DFT results

crystal & symmetry & system & method & remark & result \\
\hline
aluminium nitride & - & calcium incorporated on the aluminum sublattice paired with a nitrogen vacancy (Ca$_\text{Al}$–V$_\text{N}$), charge -1, spin 1/2, about C1 symmetry, nucleus: Al with 3 N at 1.88 to 1.94 Å, 3.17 Å from the atom with the most spin & HSE06 & the sign means little, as η is near 1 & ²⁷Al C$_{Q}$ 4.23 MHz; asymmetry of the EFG tensor 0.98 \\
alpha-aluminium oxide & R$\bar{3}$c, No. 167 & interstitial ruthenium (Ru$_\text{i}$), charge +1, spin 1/2, about Ci symmetry, nucleus: Al with 6 O at 1.82 to 1.99 Å, 3.73 Å from the atom with the most spin, mean of 2 alike & r²SCAN on HSE06 geometries & - & ²⁷Al C$_{Q}$ -5.38 MHz; N↑ − N↓ in the atom's Voronoi cell 0.004 electrons \\